Calculated properties

When BiSb₃S₄Te₂ (space group Cm, #8) is calculated with HSE06+D3(BJ), the computed minimum direct band gap is 0.945 eV.

When HfVN₂ (space group P6̄, #174) is calculated with LDA (VWN), the mean density of states in a window of roughly ±0.4 eV centred on EF is 0.626 states/eV per atom.